{"compound": "monoclinic TiPdSi2", "space_group": "P2_1/m", "method": "PET-MAD-S 1.6 (machine-learned potential)", "minimum optical phonon frequency ω_min at the Γ point (imaginary modes negative) [cm^-1]": 74.99}
{"compound": "monoclinic InGaO3", "space_group": "C2/m", "system": "(100) surface, 19.1 Å film", "method": "PBEsol+D3", "ionization potential [eV]": 6.78}
{"compound": "EuGe2-type CaSi2 (11-20)", "system": "9.7 Å thick film", "method": "DFT-LDA", "vacuum work function [eV]": 4.21}
{"compound": "TiGaCl6", "space_group": "R3", "system": "sheet, 1 layer", "method": "DFT (PBEsol)", "ionization potential [eV]": 5.56}